Computed values

Compound; Symmetry; Method; Result
La2IrAgAu; No. 129; r²SCAN; "imaginary part of the interband dielectric function at 3 eV 13; imaginary part of the interband dielectric function at 5 eV 7.4"
SrLaCu2Si2; No. 164; r²SCAN; "imaginary part of the interband dielectric function at 3 eV 9.8; imaginary part of the interband dielectric function at 5 eV 7.7"
IrPt5Zn6; No. 10; r²SCAN; "imaginary part of the interband dielectric function at 0.5 eV 28; imaginary part of the interband dielectric function at 0.75 eV 20; imaginary part of the interband dielectric function at 1 eV 19; imaginary part of the interband dielectric function at 1.25 eV 17; imaginary part of the interband dielectric function at 1.5 eV 16; imaginary part of the interband dielectric function at 2 eV 14"
Nb4Rh; R-3m; r²SCAN; "imaginary part of the interband dielectric function at 3 eV 16; imaginary part of the interband dielectric function at 5 eV 14"
Cu6InAl6; No. 71; r²SCAN; "imaginary part of the interband dielectric function at 0.5 eV 157; imaginary part of the interband dielectric function at 0.75 eV 76; imaginary part of the interband dielectric function at 1 eV 40; imaginary part of the interband dielectric function at 1.25 eV 30; imaginary part of the interband dielectric function at 1.5 eV 26; imaginary part of the interband dielectric function at 2 eV 28"
HfMn2Ge2; I4/mmm; r²SCAN; "imaginary part of the interband dielectric function at 3 eV 12; imaginary part of the interband dielectric function at 5 eV 10"
Bi5Se5S2; No. 12; r2SCAN+rVV10; "imaginary part of the interband dielectric function at 3 eV 24; imaginary part of the interband dielectric function at 5 eV 6.4"
ScMg2Sn; P4/mmm; r²SCAN; "imaginary part of the interband dielectric function at 0.5 eV 23; imaginary part of the interband dielectric function at 0.75 eV 23; imaginary part of the interband dielectric function at 1 eV 21; imaginary part of the interband dielectric function at 1.25 eV 18; imaginary part of the interband dielectric function at 1.5 eV 17; imaginary part of the interband dielectric function at 2 eV 18"